DFT results

non-crystalline Si₂N₂O with functional groups at areal densities of 1.7 nm⁻² (NH₂), 3.4 nm⁻² (OH) and 3.4 nm⁻² (NH), etch step (*N)(*O)2SiF + H2O(g) → (*N)(*O)SiF(OH) + *OH (H2O breaking the Si-O back bond), at the Si initially bonded to F (1.59 Å), O (1.62 Å), O (1.62 Å) and N (1.70 Å), breaking its 1.62 Å bond, 1.18 nm² cell
functional: rev-vdW-DF2//r²SCAN+rVV10
remark: not checked against measurements; its edge-sharing tetrahedra may be unusually reactive; one patch of a glass that a learned potential made; one site of one small amorphous model; the surface is metastable, as it has a lower form
energy of the product state with respect to the non-interacting reactants: -0.15 eV